DFT results

Compound  Symmetry  Case  Functional  Result
MnAgAl2  P4/mmm, #123  neutral manganese-on-silver antisite (MnAg), 32 atoms/cell  HISS  N(E) within ~0.4 eV of EF 0.248 states/eV per atom; spin polarisation near the Fermi level -8.64 %; net spin magnetisation per cell 31.1 μ_B; maximum spin magnetic moment on a single atom 4.335 μ_B
Ti4CoCu3  P4mm, #99  -  DFT-r2SCAN  N(E) within ~0.4 eV of EF 0.853 states/eV per atom
L12 AuCu3  Pm-3m  Hf substituting for Au, 1 in 8  DFT-r2SCAN  N(E) within ~0.4 eV of EF 0.323 states/eV per atom
ScCu9Ga2  R-3m, #166  indium dopant on a gallium site (InGa), site fraction 1/8  DFT-HSE06  N(E) within ~0.4 eV of EF 0.395 states/eV per atom
Ca4Au5Si3  Cm, #8  germanium dopant on a silicon site (GeSi) (site 3 of 3), site fraction 1/9  DFT-PBEsol  N(E) within ~0.4 eV of EF 0.344 states/eV per atom
Y2AuCuSi2  P-6m2, #187  zinc dopant on a copper site (ZnCu), site fraction 1/4  DFT-r2SCAN  N(E) within ~0.4 eV of EF 0.449 states/eV per atom
Y10Sn3As3  P-62m  neutral H interstitial, 32-atom cell  AM05  N(E) within ~0.4 eV of EF 0.718 states/eV per atom
ScHf2Zr3N6  C2/m  -  r²SCAN+SOC  N(E) within ~0.4 eV of EF 0.273 states/eV per atom